Calculated properties

NiAgZn6 (P4/mmm) by r2SCAN meta-GGA => free-carrier plasma energy without interband screening 7.60 eV, minimum Drude plasma frequency over polarization directions 6.62 eV, lowest-energy plasmon 12.28 eV, localized surface plasmon resonance quality factor −ε1/ε2 at 633 nm 0.57, solar energy absorption of an opaque layer 25 %, visible light transmission (VLT) through a 10 nm film 20 %